A neutral O vacancy (V_O) in melilite-type Ca2ZnSi2O7 (site 8f at 0.08 0.19 0.78, O-rich) was studied in DFT-r2SCAN, where its defect formation enthalpy ΔHf equals 5.0 eV. Within DFT-r2SCAN, a neutral Ni vacancy (Vac_Ni) in rhombohedral NiCo4VS8 (R3m) (Ni-rich) is found to have a defect formation enthalpy ΔHf of 0.8 eV. Within DFT-r2SCAN, a neutral Zn vacancy in SrZnO2 (Pnma) (Zn-rich) is found to have a defect formation enthalpy ΔHf of 5.1 eV. Within DFT-r2SCAN, a neutral Se vacancy (V_Se) in tetragonal AgZn2AlSe4 (I-42m) (Se-rich) is found to have a defect formation enthalpy ΔHf of 3.1 eV. Within DFT-r2SCAN, a neutral Ge vacancy (V_Ge) in hexagonal BaAlGe (P-6m2) (Ge-rich) (remark: ends as Al on Ge's site beside a vacancy of Al) is found to have a defect formation enthalpy ΔHf of 2.2 eV. Within r²SCAN+U, a neutral Mg vacancy (Vac_Mg) in tetragonal MgV2O4 (I41/a) (Mg-rich) is found to have a defect formation enthalpy ΔHf of 5.3 eV. A neutral O vacancy (V_O) in rhombohedral CaZr4(PO4)6 (R-3) (site 18f at 0.04 0.21 0.69, O-rich) was studied in DFT-r2SCAN, where its defect formation enthalpy ΔHf equals 4.9 eV. A neutral Ag vacancy (V_Ag) in tetragonal AgAu9In2 (P4/mmm) (Ag-rich) was studied in DFT-r2SCAN, where its defect formation enthalpy ΔHf equals 0.6 eV. A neutral Se vacancy (V_Se) in bulk Janus 3R-MoSeS (Se-rich) was studied in r²SCAN+rVV10, where its defect formation enthalpy ΔHf equals 2.7 eV. A neutral Te vacancy (V_Te) in orthorhombic Y2MoTe3O12 (Pnma) (site 8d at 0.17 0.59 0.73, Te-rich) was studied in r²SCAN+rVV10, where its defect formation enthalpy ΔHf equals 5.8 eV. A neutral Ge vacancy (V_Ge) in orthorhombic Au2GeS3 (Cmc21) (Ge-rich) was studied in r²SCAN+rVV10, where its defect formation enthalpy ΔHf equals 3.0 eV. Within DFT-r2SCAN, a neutral Se vacancy (V_Se) in Chevrel-phase Mo3Se4 (site 6c at 0 0 0.22, Se-rich) is found to have a defect formation enthalpy ΔHf of 2.6 eV. Within DFT-r2SCAN, a neutral Mg vacancy (V_Mg) in monoclinic ordered Mg0.125Zn0.875O (Cm) (Mg-rich) is found to have a defect formation enthalpy ΔHf of 8.7 eV. Within r²SCAN+rVV10, a neutral Se vacancy in MgInAlSe4 (I-4) (Se-rich) is found to have a defect formation enthalpy ΔHf of 2.9 eV. A neutral As vacancy in BaFe2As2 (I4/mmm) (As-rich) was studied in DFT-r2SCAN, where its defect formation enthalpy ΔHf equals 3.6 eV. A neutral Pt vacancy (V_Pt) in orthorhombic Pt5Al3 (Pbam) (site 2a at 0 0 0, Pt-rich) was studied in DFT-r2SCAN, where its defect formation enthalpy ΔHf equals 1.4 eV.